First-principles data

N$_2$H$_4$* decomposition to 2 NH$_2$* on the (211) surface of iridium already carrying 1.6 cyclopentadienyl (Cp) groups per square nanometer, simulation cell of 1.82 nm² in the surface plane by RPBE//rev-vdW-DF2 (remark: the clean surface's cell may differ in width) -> ΔE$_a$,app (covered − clean), with gas-phase reference states 0.47 eV
ZnO, In$_{\mathrm{Zn}}$–V$_{\mathrm{O}}$, total spin moment of 0 μB in the +3 charge state and 1 μB in the +2 charge state, with a metastable structure in the +3 charge state by HSE06 (remark: one charge is never the lowest (negative U); the pair isn't bound at some charges; one vibration describes it poorly; from an extrapolated curve; such barriers missed their lab check, and real ones can be far lower) -> classical electron trapping barrier from configuration-coordinate potential energy curves, defect charge +3 before capture 0.13 eV
fluorinated monoclinic HfO2(-111), with 18.3 F per nm², reaction Hf* + 4 F* + Hacnac(g) → Hf vacancy + HfF3(acnac)(g) + HF(g) (acnac = 4-iminopent-2-en-2-olate) at a top Hf atom (originally bonded to 6 F; already out on the surface, 6.3 Å from its lattice site), in a rebuilt form of the surface, 1.31 nm² cell by r²SCAN+rVV10 (remark: this method missed its lab check on which materials etch; the surface has many rebuilt forms, and lower ones may exist; the surface is metastable, as it has a lower form) -> overall reaction energy, normalised to the number of atoms removed 2.34 eV
gaseous Sn(SH)3, name: tris(sulfanyl)tin by binary-encounter-Bethe (BEB) theory on G0W0 levels//ωB97X-D3(BJ) (remark: not checked against measurements) -> ionization rate constant K$_{iz}$ for Maxwellian electrons at T$_e$ = 2 eV 8.7e-16 m³/s, ionization rate constant K$_{iz}$ for Maxwellian electrons at T$_e$ = 3 eV 6.1e-15 m³/s, ionization rate constant K$_{iz}$ for Maxwellian electrons at T$_e$ = 5 eV 3.4e-14 m³/s, ionization rate constant K$_{iz}$ for Maxwellian electrons at T$_e$ = 10 eV 1.5e-13 m³/s
β-phase Si$_3$N$_4$(0001) at coverages of 6.0 NH$_2$ nm⁻² and 6.0 NH nm⁻², reaction N-WF3(NH2)2* + NH3 → N-WF2(NH2)3* + HF (co-reactant's ligand exchange; following N-H* + WF6 → N-WF5* + HF and then N-WF5* + NH3 → N-WF4(NH2)* + HF and then N-WF4(NH2)* + NH3 → N-WF3(NH2)2* + HF; the grafted W is bonded to one N of the surface; one surface proton has also moved), periodic cell with a 1.50 nm² cross section by r²SCAN+rVV10 (remark: other bonds change too) -> change in zero-point energy from the adsorbed initial state to the transition state -0.20 eV
biaxially strained H-covered Si(001)-(2×1), ε = −1.5%, reaction H* + H* → H2(g) (recombinative desorption; both atoms leave one Si atom) with both atoms from the first of two neighbouring top atoms that aren't dimerised (SiH-H and SiH-H), 2.29 nm² slab cell by r²SCAN+rVV10 -> TS bond length of the shorter of the two Si–H bonds that are cleaved 1.76 Å, R(Si-H) in the transition-state geometry, longer of the two bonds broken 1.91 Å, lower bound on the imaginary frequency of the transition state 82 cm^-1
wurtzite GaN (space group P63mc), interstitial F next to interstitial F, charge -2, Cs symmetry, local vibrational mode: the 3rd highest of 3 found about its light atoms, shared by the defect's F and F, in a phonon gap by RPBE at r²SCAN's lattice (remark: its lab check passed, but had no case like this) -> vibrational wavenumber in the harmonic approximation using a cell with 72 sites and a single k point 356 cm^-1
amorphous Ga-Zn oxide (Ga:Zn = 1:5), Zn atom (neighbours O at 1.97, 2.00 and 2.04 Å; H at 1.67 Å; nearest metal Zn at 2.83 Å; 1.67 Å from the defect) at an O vacancy holding one H (charge 0; as H on metal; the missing O was bonded to 1 Ga and 2 Zn; nearest metals Ga at 1.8 Å, Zn at 1.9 Å, Zn at 1.9 Å, Zn at 3.2 Å and Zn at 3.3 Å) by LAK on r²SCAN geometries (remark: a learned potential made the glass; it may ionize in a larger cell; this form is never the stable one in HSE06) -> s-orbital spin population in the atom's PAW sphere -0.003 electrons, on-site p spin magnetisation within the PAW radius 0.000 electrons, l = 2 spin population in the atom's PAW augmentation sphere 0.012 electrons
TiSi2 (space group Cmcm), Os migration by the vacancy mechanism, on Ti's site, paired with a vacancy of Ti, axes a < c < b, rich limits set by the pure elements or spontaneous vacancies, ignoring other compounds by RPBE on r²SCAN geometries (remark: the same calculation in r2SCAN missed its lab check; an upper bound; diffusion in real samples may be far faster) -> activation energy of diffusion with equilibrium vacancies, Ti-rich 6.21 eV, activation energy of diffusion with equilibrium vacancies, Si-rich 4.84 eV
low-cristobalite SiO$_2$(101) carrying 4.9 single (Q³) SiOH groups per 100 Å², reaction O-Zr(NMe2)3* + N2H4 → O-Zr(NMe2)2(NHNH2)* + HNMe2 (co-reactant's ligand exchange; following O-H* + Zr(NMe2)4 → O-Zr(NMe2)3* + HNMe2; the grafted Zr is bonded to one O and one OH of the surface), periodic cell with a 1.63 nm² cross section by rev-vdW-DF2//r²SCAN+rVV10 (remark: r2SCAN+rVV10 missed its lab check on barriers; a barrierless path may exist; the starting surface has a lower form) -> E(TS) − E(adsorbed reactants) 0.67 eV, E(TS) − E(separated reactants) -0.19 eV
SiO$_2$-on-silicon system with (001) substrate orientation, Si atom (bonded to 1 H at 1.51 Å and 3 Si at 2.32 to 2.35 Å; bonded to the added H; 2.2 Å into the Si from the interface) at In on Si's site with added H (charge 0; 3.2 Å into the Si from the interface) in a stack by r²SCAN ΔSCF on HSE06 geometries (remark: atoms' shifts narrowly missed their lab check; one small model of the interface; the frozen core made Si's shifts 12% too large in test molecules) -> ΔE$_B$(Si 2p) relative to the same atom in the defect-free system 0.37 eV
short-circuited capacitor of tetragonal P4mm PbTiO$_3$ (001) between a SrO-terminated SrRuO$_3$(001) bottom electrode and an Al(001) top electrode, 17-cation-plane film with TiO$_2$ terminations, cubic-perovskite SrRuO$_3$ and fcc Al matched to the film in-plane lattice, sharp interfaces, single domain, P pointing toward the bottom interface, planes counted from the top by r²SCAN+rVV10 (remark: not checked against measurements; an electrode reconstructed) -> local density of states at the Fermi energy in cation plane 13 0.40 per eV per cation, local density of states at the Fermi energy in cation plane 14 0.0054 per eV per cation, local density of states at the Fermi energy in cation plane 15 0.56 per eV per cation, local density of states at the Fermi energy in cation plane 16 0.0068 per eV per cation, local density of states at the Fermi energy in cation plane 17 0.49 per eV per cation